Compound & Symmetry & System & Functional & Formation energy [eV/atom] \\
\hline
GaAlSeS & - & sheet & PBEsol+D3(BJ) & -0.6 \\
tetragonal Nb₂CrRh intermetallic & P4/mmm, No. 123 & - & PBEsol & -0.2 \\